Computed values

HfTaN$_{2}$ (space group No. 38), $\mathrm{Zr_{Hf}}$ center (site 2 of 2), doped with 8.33% zirconium / DFT-r2SCAN / near-Fermi-level density of states (DOS, window half-width ≈ 0.4 eV) 0.315 states/eV per atom
LiOH (space group No. 129), two-dimensional (2D) nanosheet, thickness of 3 layers / HSE06@PBE / computed band gap 5.53 eV
CsKH$_{2}$F$_{4}$ (space group No. 97) / RPBE / average volume per atom 19.1 Å3/atom
NbVO$_{5}$ (space group No. 10) / MACE-MPA-0 (machine-learned potential) (remark: doubtful: it relaxed to a cell whose proportions differ from the given one's by over 8%) / average volume per atom 17.3 Å3/atom